DFT results

PBE run on Cd2SSe (R-3m, no. 166) (remark: doubtful) finished: D(E) averaged from about 0.4 eV below to about 0.4 eV above EF = 0.128 states/eV per atom
MACE-MPA-0 (machine-learned potential) run on Li2ScBiS4 (C2/m, no. 12), (0 1 0) slab, 3.8 Å film finished: specific surface energy = 0.37 J/m2
PBE run on TaMoPt4Si6 (Pm, no. 6) finished: D(E) averaged from about 0.4 eV below to about 0.4 eV above EF = 0.237 states/eV per atom
LDA run on TiS2 (P-3m1, no. 164), ultrathin sheet, 2 layers (remark: doubtful) finished: D(E) averaged from about 0.2 eV below to about 0.2 eV above EF = 0.168 states/eV per atom